First-principles data

crystal & theory & remark & ideal work of separation (W_sep) [J/m²] \\
\hline
Pd₅B₂(100) on a SiC(110) (F-43m) substrate & r²SCAN+rVV10 & this method failed a lab check: work of separation & 2.77 \\